DFT results

Compound  Symmetry  Functional  Energy relative to the Cm ordering [meV atom⁻¹]
AlGaAs₂  Pmc2₁  PET-MAD-S 1.6+D3(BJ) (machine-learned potential)  0.526